Computed values

Within r²SCAN, the (131) surface of ZnTa2O6 [Pbcn] (ending in 2 O over O, from the bulk band edges) is found to have an IP of 7.91 eV.